DFT results

crystal & symmetry & system & experiment & functional & remark & result \\
\hline
cesium mercury sulfide (Cs$_2$HgS$_2$) & I4/mmm & - & - & SCAN & doubtful & hole mass (harmonic mean over directions) 1.456 m_e \\
β-Ti3Au & Pm-3n & - & - & HSE06 & doubtful: it includes the strain energy of another functional's geometry & formation energy -0.3 eV per atom \\
sodium barium antimonide (Na$_4$BaSb$_2$) & R$\bar{3}$m & - & - & r2SCAN+D4 & - & calculated smallest direct gap 1.400 eV \\
hafnium molybdenum vanadium nitride (Hf$_2$MoVN$_2$) & Pm & - & - & PBEsol & - & density of states within about 0.2 eV of the Fermi level 0.583 states/eV per atom; shear modulus (Hill average) 122.8 GPa; Young's modulus (Hill average) 314.7 GPa; Drude plasma energy (mean over directions) 3.433 eV; resistivity times mean free path, ρλ (mean over directions) 14.95 10⁻¹⁶ Ω m²; Poisson's ratio (Hill average) 0.282 \\
Ta$_2$ZrSi$_3$C$_6$ & P3m1 & - & - & r2SCAN & - & lowest optical phonon at the zone centre (negative if imaginary) 26.13 cm⁻¹ \\
calcium gold gallium germanide (CaAu$_2$GaGe) & I4mm & - & - & optB86b-vdW & - & density of states within about 0.2 eV of the Fermi level 0.401 states/eV per atom \\
niobium aluminum indium carbide (Nb$_6$Al$_2$InC$_3$) & Cm & - & - & PBEsol & - & longitudinal speed of sound in a polycrystal 6.856 km/s; transverse speed of sound in a polycrystal 4.051 km/s; elastic Debye temperature 545.3 K \\
ScPo & P6$_3$/mmc & - & - & PET-MAD-S 1.6 (machine-learned potential) & without LO-TO splitting & highest zone-center phonon 211 cm⁻¹ \\
intermetallic CuIr$_3$ & Cmmm & - & - & PBEsol & - & bulk modulus 324 GPa \\
ferroelectric orthorhombic HfO$_2$ & - & (100)-plane biaxial strain: -1% & unstrained HfO2 (monoclinic, P21/c): highest zone-centre phonon = 774 cm⁻¹ (highest Raman-active mode, Raman spectroscopy) & PBEsol & without LO-TO splitting & highest zone-center phonon 737 cm⁻¹ \\
potassium lithium tin sulfide (KLiSnS$_2$) & C2/m & - & - & HSE06 & - & lattice constant a 15.85 Å; lattice constant b 3.990 Å; lattice constant c 8.817 Å; density 2.772 g/cm³; mean distance to the nearest neighbour 2.566 Å; β of the conventional cell 100.3 ° \\
ZrHfAlC & P-3m1 & on the lattice of ZrNbAlC & - & PBEsol & - & density of states within about 0.2 eV of the Fermi level 0.352 states/eV per atom \\
Cd4ZnTe5 & I-4m2 & - & - & PET-OMAD-S (machine-learned potential) & - & formation energy -0.4 eV per atom \\
intermetallic Ti$_2$Pd$_3$Ag & P4mm & - & - & LAK & - & density of states within about 0.2 eV of the Fermi level 0.410 states/eV per atom \\
LaNiSb & F-43m & - & - & HSEsol & - & calculated smallest direct gap 1.427 eV \\
intermetallic Ti$_3$Cu$_4$ & I4/mmm & +0.5% axial strain in the [001] direction & - & EAM (force field) & doubtful: it relaxed to a cell whose proportions differ from the given one's by over 8% & energy relative to the unstrained cell 0.047 meV/atom; uniaxial stress, positive in tension 0.205 GPa \\